DFT results

Crystal  Space group  Case  Method  Remark  Result
WNiP  P-62m  relaxed using the r2SCAN functional  DFT (r2SCAN)  -  ballistic conductance per unit area across the (0001) plane 0.462 ×10¹⁵ S/m²; ballistic conductance per unit area across the (10-10) plane 0.479 ×10¹⁵ S/m²; ballistic conductance per unit area across the (11-20) plane 0.476 ×10¹⁵ S/m²; ballistic conductance per unit area across the (10-11) plane 0.477 ×10¹⁵ S/m²
WGe2  Pnma  r2SCAN-relaxed structure, b < a < c  hybrid DFT (HSE06)  -  ballistic conductance per unit area across the (001) plane 0.0731 ×10¹⁵ S/m²; ballistic conductance per unit area across the (100) plane 0.0689 ×10¹⁵ S/m²; ballistic conductance per unit area across the (010) plane 0.0855 ×10¹⁵ S/m²; ballistic conductance per unit area across the (110) plane 0.0827 ×10¹⁵ S/m²; ballistic conductance per unit area across the (101) plane 0.0744 ×10¹⁵ S/m²; ballistic conductance per unit area across the (011) plane 0.0851 ×10¹⁵ S/m²
face-centered cubic Tl  -  relaxed using the r2SCAN functional  DFT (r2SCAN)  the lattice has imaginary phonons at 295 K in one or more functionals  ballistic conductance per unit area across the (001) plane 0.926 ×10¹⁵ S/m²; ballistic conductance per unit area across the (110) plane 0.896 ×10¹⁵ S/m²; ballistic conductance per unit area across the (111) plane 0.950 ×10¹⁵ S/m²
TaB  Cmcm  structure optimized with r2SCAN, axes chosen so that b > a > c  DFT-PBEsol  -  ballistic conductance per unit area across the (111) plane 0.504 ×10¹⁵ S/m²
C15 LaOs2  -  relaxed using the r2SCAN functional  r2SCAN with spin–orbit coupling  -  ballistic conductance per unit area across the (001) plane 0.649 ×10¹⁵ S/m²; ballistic conductance per unit area across the (110) plane 0.637 ×10¹⁵ S/m²; ballistic conductance per unit area across the (111) plane 0.632 ×10¹⁵ S/m²
Lu3Ni6Si2  Im-3m  relaxed using the r2SCAN functional  hybrid DFT (HSE06)  -  ballistic conductance per unit area across the (001) plane 0.0699 ×10¹⁵ S/m²; ballistic conductance per unit area across the (110) plane 0.0715 ×10¹⁵ S/m²; ballistic conductance per unit area across the (111) plane 0.0737 ×10¹⁵ S/m²
hexagonal Ni3Sn  -  relaxed using the r2SCAN functional  LAK  -  ballistic conductance per unit area across the (0001) plane 0.821 ×10¹⁵ S/m²; ballistic conductance per unit area across the (10-10) plane 0.440 ×10¹⁵ S/m²; ballistic conductance per unit area across the (11-20) plane 0.459 ×10¹⁵ S/m²; ballistic conductance per unit area across the (10-11) plane 0.668 ×10¹⁵ S/m²
PtIn2  Fm-3m  -  r2SCAN with spin–orbit coupling  not checked against measurements  ballistic conductance per unit area across the (001) plane 0.767 ×10¹⁵ S/m²; ballistic conductance per unit area across the (110) plane 0.743 ×10¹⁵ S/m²; ballistic conductance per unit area across the (111) plane 0.781 ×10¹⁵ S/m²; direction-averaged specific Sharvin conductance 0.764 ×10¹⁵ S/m²
TaNi2  I4/mmm  relaxed using the r2SCAN functional  DFT-PBEsol  the lattice has imaginary phonons at 295 K in one or more functionals  ballistic conductance per unit area across the (001) plane 0.516 ×10¹⁵ S/m²; ballistic conductance per unit area across the (100) plane 0.572 ×10¹⁵ S/m²; ballistic conductance per unit area across the (110) plane 0.627 ×10¹⁵ S/m²; ballistic conductance per unit area across the (101) plane 0.570 ×10¹⁵ S/m²; ballistic conductance per unit area across the (111) plane 0.620 ×10¹⁵ S/m²
HfCuSi  Pnma  r2SCAN-relaxed structure, b < a < c  DFT-PBEsol  -  ballistic conductance per unit area across the (001) plane 0.346 ×10¹⁵ S/m²; ballistic conductance per unit area across the (100) plane 0.487 ×10¹⁵ S/m²; ballistic conductance per unit area across the (010) plane 0.366 ×10¹⁵ S/m²; ballistic conductance per unit area across the (110) plane 0.396 ×10¹⁵ S/m²; ballistic conductance per unit area across the (101) plane 0.450 ×10¹⁵ S/m²; ballistic conductance per unit area across the (011) plane 0.368 ×10¹⁵ S/m²
NbRh  P2/m  -  r2SCAN with spin–orbit coupling  not checked against measurements; the lattice has imaginary phonons at 295 K in one or more functionals  ballistic conductance per unit area across the (111) plane 1.02 ×10¹⁵ S/m²; direction-averaged specific Sharvin conductance 0.951 ×10¹⁵ S/m²
Heusler Ni2TiGa  -  relaxed using the r2SCAN functional  DFT-PBEsol  the lattice has imaginary phonons at 295 K in one or more functionals  ballistic conductance per unit area across the (001) plane 0.704 ×10¹⁵ S/m²; ballistic conductance per unit area across the (110) plane 0.774 ×10¹⁵ S/m²; ballistic conductance per unit area across the (111) plane 0.822 ×10¹⁵ S/m²
ZrRhP  Pnma  r2SCAN-relaxed structure, b < a < c  hybrid DFT (HSE06)  its Fermi surface is small, so slight doping could change this greatly; this method found a gap on its coarse mesh, which may be false  ballistic conductance per unit area across the (001) plane 0.0292 ×10¹⁵ S/m²; ballistic conductance per unit area across the (100) plane 0.0278 ×10¹⁵ S/m²; ballistic conductance per unit area across the (010) plane 0.0312 ×10¹⁵ S/m²; ballistic conductance per unit area across the (110) plane 0.0305 ×10¹⁵ S/m²; ballistic conductance per unit area across the (101) plane 0.0294 ×10¹⁵ S/m²; ballistic conductance per unit area across the (011) plane 0.0311 ×10¹⁵ S/m²
MnP-type WP  Pnma  r2SCAN-relaxed structure, b < a < c  LAK  -  ballistic conductance per unit area across the (111) plane 0.428 ×10¹⁵ S/m²
Rh2Sb  Pnma  r2SCAN structure, axes b < a < c  DFT-PBEsol  -  ballistic conductance per unit area across the (001) plane 0.371 ×10¹⁵ S/m²; ballistic conductance per unit area across the (100) plane 0.276 ×10¹⁵ S/m²; ballistic conductance per unit area across the (010) plane 0.327 ×10¹⁵ S/m²; ballistic conductance per unit area across the (110) plane 0.322 ×10¹⁵ S/m²; ballistic conductance per unit area across the (101) plane 0.336 ×10¹⁵ S/m²; ballistic conductance per unit area across the (011) plane 0.348 ×10¹⁵ S/m²
TaRuSi  Ima2  structure optimized with r2SCAN, axes chosen so that b > a > c  DFT (r2SCAN)  -  ballistic conductance per unit area across the (111) plane 0.311 ×10¹⁵ S/m²